Simulation summary

We ran BEEF-vdW on monoclinic Ba1 In2 Se2 Te2 (C2, monoclinic) and found that its bulk modulus is 20 GPa.

When tetragonal Ga2 Te3 (I4_1md, tetragonal) ((001) biaxial strain, ε = +1.5%) is calculated with DFT-PBEsol, the lowest optical phonon at the zone centre (negative if imaginary) is 25.53 cm⁻¹.